{"compound": "Zn2SnO4 (P4122) doped with 3.1×10^21 cm^-3 Zr on Sn sites (25% substitution)", "system": "periodically doped with neutral impurities, r2SCAN cell parameters from before doping, excluding SOC", "method": "TASK on r2SCAN geometries", "remark": "not checked against measurements", "average energy above the valence band maximum of the Zr d level in the conduction band [eV]": 5.81, "lowest energy of the zirconium d level in the conduction band, referenced to the top of the valence band [eV]": 5.11, "E_max(Zr d level in CB) − Ev [eV]": 6.40, "fractional occupancy f of the Zr d resonance in the conduction band [%]": 0.0, "Zr site-projected character of the CB-resonant Zr d state [%]": 66}